Calculated properties

Mg3CdZn2Te6 (Cm), neutral Cd-on-Mg antisite (site 3 of 3), 36-atom cell
functional: DD-RSH-CAM
calculated widest gap near the Fermi level: 2.587 eV
calculated gap between filled and empty levels: 2.587 eV

Ga$_2$Al$_2$BN$_5$ (No. 44), silicon substitutional on nitrogen ($\mathrm{Si_{N}}$) (site 1 of 5), with 20% silicon
functional: DFT-HSE06
calculated gap between filled and empty levels: 0.000 eV

Mo2V2S7Se (P1), Bi substituting for Mo (next to 5 S and 1 Se), 1 in 4
functional: r²SCAN+D3(BJ)
density of states within about 0.4 eV of the Fermi level: 0.455 states/eV per atom

Ca$_3$Bi$_3$As$_2$PSe$_2$S (No. 1)
functional: MACE-MPA-0 (machine-learned potential)
bulk modulus: 48 GPa

Ta3W3C2N4 (P3m1), Cl substituting for N (site 3 of 4), 1 in 16
functional: r²SCAN+rVV10
substitution energy: 6.20 eV

K2CdGeO4 (I-4), (100) surface, 11.8 Å film
functional: DFT-r2SCAN
electron affinity: 3.20 eV

Zr$_6$RuTe$_2$ (zirconium ruthenium telluride) (No. 157), phosphorus substitutional on tellurium ($\mathrm{P_{Te}}$), 1-in-6 replacement
functional: r²SCAN+SOC
remark: doubtful: it includes the strain energy of another functional's geometry
substitution energy: -0.93 eV

intermetallic Rh$_3$CuAl$_4$ (No. 47), lithium substitutional on copper ($\mathrm{Li_{Cu}}$), 1-in-4 replacement
functional: DFT-r2SCAN
density of states within about 0.4 eV of the Fermi level: 0.337 states/eV per atom

intermetallic MgAgBi (No. 216), (110) surface, thickness t = 11.7 Å
functional: DFT-HSE06
work function: 4.13 eV

intermetallic Sc$_3$RuGa$_2$Al$_3$ (No. 189)
functional: DFT-HSE06
density of states within about 0.4 eV of the Fermi level: 0.412 states/eV per atom
shear modulus (Hill average): 73.20 GPa
Young's modulus (Hill average): 178.2 GPa
elastic constant C11: 187.2 GPa
elastic constant C12: 54.69 GPa
elastic constant C13: 68.02 GPa

SrH$_2$S$_2$ (No. 164)
functional: HSE06+D3(BJ)
calculated widest gap near the Fermi level: 4.565 eV
calculated gap between filled and empty levels: 4.565 eV

intermetallic Ru$_2$Co$_3$Ni$_2$ (No. 160), (11$\bar{2}$0) surface, thickness t = 3.8 Å
functional: DFT-PBEsol
density of states within about 0.2 eV of the Fermi level: 1.663 states/eV per atom
spin polarisation near the Fermi level: -37.50 %
largest spin moment on one atom: 1.797 μB

rhombohedral LaNiO$_3$, scandium substitutional on nickel ($\mathrm{Sc_{Ni}}$), with 12.5% scandium
functional: PBEsol+DMFT
largest lasting moment of a d shell in the paramagnet: 1.140 μB
largest instantaneous moment of a d shell: 1.550 μB

V4C3 (R-3m)
functional: DFT-r2SCAN
volume: 9.7 Å³/atom

intermetallic VCuAl (No. 129)
functional: PET-OMAD-S (machine-learned potential)
bulk modulus: 137 GPa

PtCu6 (R-3)
functional: DFT-PBEsol
volume: 11.9 Å³/atom